Simulation summary

| Compound | System | Method | Remark | Result |
|---|---|---|---|---|
| interstitial oxygen just below the Co/Si-terminated (110) surface of CoSi2 | 9.9 O/nm² adlayer (8 per cell), weakest-bound atom placed in its most stable position 2.15 to 4.3 Å beneath the surface, all others adsorbed | rev-vdW-DF2 | - | height of O relative to the top atomic plane of the clean surface -2.42 angstrom; r(O–nearest Si) 1.70 angstrom; r(O–nearest Co) 1.91 angstrom; distance from O to its nearest O neighbor in the adlayer 3.76 angstrom; net charge on oxygen (Bader partitioning) -1.55 e |
| transition state of oxygen in-diffusion at the (111) surface of palladium | weakest-bound atom of a 10.1 atoms/nm² O adlayer (6 per supercell), between its preferred adsorption site and its preferred subsurface site in the top 2.15 Å, others still adsorbed | rev-vdW-DF2 | the highest saddle may be that of a move along the surface; the saddle leads to a state with another adatom moved | height of O relative to the top atomic plane of the clean surface 1.35 angstrom; r(O–nearest Pd) 1.94 angstrom; distance from O to its nearest O neighbor in the adlayer 2.66 angstrom; net charge on oxygen (Bader partitioning) -0.62 e |